Calculated properties

| Crystal | System | Theory | Remark | C 1s binding energy (referenced to the vacuum level of the adsorbate-free surface, calibrated to one measured line) [eV] |
|---|---|---|---|---|
| SiO2 (amorphous, Si-CH3 coverage 4.1 nm⁻²) | C atom (in a molecule with no bond to the surface; bonded to 2 H and 2 C) of intact adsorbed (3-aminopropyl)triethoxysilane, coverage = 0.69/nm2 | PBEsol ΔSCF on r2SCAN+rVV10 geometries | its lab check passed, but had no case like this; one small patch, and a learned potential made the glass | 289.24 |